Ba₅Sn₃ (I4/mcm); r2SCAN; second-order elastic constant C11: 46.0 GPa; second-order elastic constant C12: 14.2 GPa; second-order elastic constant C13: 14.8 GPa; second-order elastic constant C33: 28.9 GPa; second-order elastic constant C44: 15.3 GPa; second-order elastic constant C66: 19.2 GPa
Ac₃K₃NpS₈ (R3̄m); r2SCAN+rVV10 shifted to the HSE06 gap; direct-transition absorption onset at α = 1 × 10⁴ cm⁻¹: 3.71 eV; theoretical blueshift of the absorption onset from the bandgap: 0.76 eV; direct-transition absorption onset at α = 10 × 10⁴ cm⁻¹: 4.03 eV; direct contribution to the absorption coefficient at 589 nm: 0.00 per μm; ideal PCE at 0.5 μm absorber thickness (direct transitions only): 1.1 %